Calculated properties

We ran HSE06 on r2SCAN+rVV10 geometries on Lu-doped polar orthorhombic Hf$_{0.5}$Zr$_{0.5}$O$_{2}$ (Pca2₁) with Lu on 6.25% of cation sites and charge-compensating vacancies on 1.56% of O sites ((001)-oriented film at -2% epitaxial strain, biaxial, one Hf$_{15}$Zr$_{15}$Lu$_{2}$O$_{63}$ special quasirandom structure, uniform switching through the t-phase) (remark: not checked against measurements) and found that its polarization reversal barrier is 42.1 meV per formula unit.